We ran r²SCAN+rVV10 on an Al atom (bonded to H and 2 C, and to O of the surface) of intact adsorbed AlHMe2 on a-HfO2 (6.7 OH/nm²) (coverage 0.84 per nm²) (remark: one small patch, and a learned potential made the glass) and found that its bond length Al-H is 1.66 Å, its bond length Al-C is 1.97 Å, its bond length Al-O (to the surface) is 1.84 Å and its height above the adsorbate-free surface's top heavy atom is -0.9 Å.